First-principles data

Calculations on ST12 Ge (shear strain of +3.38% between the [110] and [001] directions) with DFT-PBEsol yield a min. optical phonon freq. at Γ (imag. as negative) of 48.97 cm-1.
With DFT-r2SCAN, we obtain for CdHfSb in P4/nmm a min. optical phonon freq. at Γ (imag. as negative) of 69.93 cm-1.
With DFT-r2SCAN, we obtain for ordered Cs$_{0.4}$Li$_{0.6}$At in C2/m, no. 12 (+3.6% (100) biaxial strain, out-of-plane dimension fixed) a min. optical phonon freq. at Γ (imag. as negative) of -60.50 cm-1.
With DFT-PBEsol, we obtain for NaGaVO$_4$ in I$\bar{4}$, no. 82 a min. optical phonon freq. at Γ (imag. as negative) of 126.1 cm-1.
Calculations on Cs$_2$SeN$_2$ in R$\bar{3}$m, no. 166 with DFT-PBEsol yield a min. optical phonon freq. at Γ (imag. as negative) of 59.42 cm-1.
Calculations on MgSc$_3$Ag$_2$ in P4/mmm, no. 123 with DFT-HSE06 yield a min. optical phonon freq. at Γ (imag. as negative) of 75.34 cm-1.
Calculations on ordered In$_{0.5}$Al$_{0.5}$P$_{0.75}$Sb$_{0.25}$ in R3m, no. 160 (-1% isotropic strain within the (11$\bar{2}$0) plane) with DFT-HSE06 yield a min. optical phonon freq. at Γ (imag. as negative) of 44.33 cm-1.
With DFT-HSE06, we obtain for WFe3Si2 in P4/mmm (-0.75% uniaxial strain along [100]) a min. optical phonon freq. at Γ (imag. as negative) of 131.9 cm-1.
Calculations on TiRu$_4$Pt in F$\bar{4}$3m, no. 216 (constrained to the TiCo$_4$Pt lattice) with SevenNet-l3i5 (machine-learned potential) yield a min. optical phonon freq. at Γ (imag. as negative) of -72.20 cm-1.
With DFT-HSE06, we obtain for LaCo$_2$SnSi in I4mm, no. 107 (constrained to the LaCo$_2$SiGe lattice) a min. optical phonon freq. at Γ (imag. as negative) of 155.6 cm-1.
With DFT-PBEsol, we obtain for Li$_3$Sb in Fm$\bar{3}$m, no. 225 (shear strain of +2.4% between the [110] and [001] directions) a min. optical phonon freq. at Γ (imag. as negative) of 166.0 cm-1.
Calculations on BeCdZn$_2$Se$_4$ in R3m, no. 160 with MACE-MPA-0 (machine-learned potential) yield a min. optical phonon freq. at Γ (imag. as negative) of 31.15 cm-1.
With DFT-PBEsol, we obtain for PdCoO$_2$ delafossite (+0.8% isotropic strain within the (10$\bar{1}$0) plane) a min. optical phonon freq. at Γ (imag. as negative) of 159.2 cm-1.
Calculations on Ga$_2$GeSe in I$\bar{4}$2d, no. 122 (pressurized to 6 GPa) with DFT-r2SCAN yield a min. optical phonon freq. at Γ (imag. as negative) of 60.78 cm-1.
With DFT-PBEsol, we obtain for FeGa in Cmcm, no. 63 (remark: not the ground state) a min. optical phonon freq. at Γ (imag. as negative) of 67.73 cm-1.
Calculations on PbO$_2$ in C2/m, no. 12 (+3% [010] uniaxial strain) with PET-OMat-S (machine-learned potential) yield a min. optical phonon freq. at Γ (imag. as negative) of 72.12 cm-1.